[r²SCAN] intermetallic CaPd2In5 (Immm, no. 71): electric field gradient V_zz at Ca = 2.53 ×10²¹ V/m², asymmetry parameter of the electric field gradient at Ca = 0.20, unsigned quadrupole coupling constant (QCC) of Ca = 2.49 MHz, highest Ca NQR frequency = 0.532 MHz, electric field gradient V_zz at Pd = 1.91 ×10²¹ V/m², asymmetry parameter of the electric field gradient at Pd = 0.47